gaseous TiMeF3⁻, doublet, anion of: trifluoro(methyl)titanium
functional: ωB97X-D3(BJ)
zero-point energy: 1.072 eV
lowest harmonic wavenumber: 92 cm-1
highest harmonic wavenumber: 3074 cm-1

clean Ir(111) surface, C atom (in C14H17Ru; bonded to 3 C, and to Ir of the surface) of reacted Ru(EtCp)2 (split into C14H17Ru (on Ir) and H (on Ir)), surface concentration Γ = 0.98 nm⁻²
functional: RPBE ΔSCF on r²SCAN+rVV10 geometries
remark: its lab check passed, but had no case like this; other products may be lower
core-level C 1s binding energy (from the Fermi level, calibrated to one measured line): 284.36 eV

amorphous Al2O3 with 7.2 OH per nm², reaction OH* + FC6H4NH2 → C6H5FN* + H2O, 1.11 nm² cell, gas at 10 Pa
functional: transition-state theory on optB88-vdW//r²SCAN+rVV10
remark: r2SCAN+rVV10 missed its lab check on sticking probabilities; one patch of a glass that a learned potential made; the slab has a lower form
log10 of the net rate per site in s⁻¹, ignoring competing reactions (150 °C): -4.3
log10 of the net rate per site in s⁻¹, ignoring competing reactions (250 °C): -2.0
log10 of the net rate per site in s⁻¹, ignoring competing reactions (350 °C): -1.9
log10 of the net rate per site in s⁻¹, ignoring competing reactions (450 °C): -1.9

perovskite SrTiO3 with 4 Zr for Ti in 8 formula units, one quasi-random cell, stress-free
functional: PBEsol
remark: not checked against measurements
energy relative to 0.5 perovskite SrTiO3 + 0.5 perovskite SrZrO3: 86.5 meV per formula unit

SiMe3Cl adsorbed on hydroxylated monoclinic HfO2(001), with 7.6 bridging OH per nm², coverage 0.95 per nm², reacted: split into SiC3H9 (on O) and Cl (on Hf), 1 Si-Cl bond opened
functional: HSE06-D3//r²SCAN+rVV10
remark: not checked against measurements; other products may be lower
reactive adsorption energy from the gas (negative if exothermic): -1.52 eV

In-Ga-Zn oxide (amorphous, 2:2:1 metal atomic ratio), O atom (bonded to 2 In and 2 Ga at 1.87 to 2.28 Å), quenched structure 8, no defects
functional: r²SCAN with semicore states
remark: such values missed their lab check; a learned potential made the glass
quadrupole coupling C_Q of ¹⁷O: 2.54 MHz

tetragonal (P42/nmc) HfO2 with Zr on 25% of the cation sites, stress-free, one quasi-random Hf24Zr8O64 cell
functional: r2SCAN
calculated band gap (counting any defect levels): 4.99 eV

amorphous In2O3, O atom (bonded to 4 In at 2.09 to 2.23 Å), quenched structure 3, no defects
functional: HSE06 on r²SCAN geometries
remark: such values missed their lab check; a learned potential made the glass
quadrupole coupling C_Q of ¹⁷O: -1.75 MHz

Ta_Si in WSi2(112) (tetragonal phase, Si termination, depth 0.5 Å)
functional: rev-vdW-DF2
height of Ta above the clean surface's top atoms: -0.51 Å
displacement of Ta from the lattice site: 0.35 Å
distance from Ta to the nearest Si: 2.50 Å
distance from Ta to the nearest W: 2.67 Å
Bader charge of Ta: 0.79 e
largest displacement of a host atom: 0.33 Å

Si(111) with one H bonded to every outermost Si atom, etch step (*Si)SiF3 + H(g) → *Si• + SiHF3(g) (H• breaking the last Si-Si back bond), 1.15 nm² surface cell
functional: r²SCAN+rVV10
remark: this method missed its lab check on barriers; no saddle was found; semilocal DFT tends to lower or remove radicals' barriers
activation barrier (from the start of the path): 0.00 eV
overall barrier (largest rise from any state to a later one, desorption included): 0.20 eV

Ti atom occupying an W site in amorphous W4N, mean value over the sites sampled
functional: r2SCAN
remark: a learned potential made the glass
Bader charge of Ti: 1.31 e
Bader volume of Ti: 9.7 Å³
magnetic moment of Ti: 0.0 μB
distance from Ti to its nearest atom: 2.34 Å

gas-phase dissociative electron attachment e⁻ + GeMeBr3 → GeBr3⁻ + CH3
functional: B2GP-PLYP-D3(BJ)//ωB97X-D3(BJ)
remark: not checked against measurements
thermochemical threshold energy at 0 K: -0.64 eV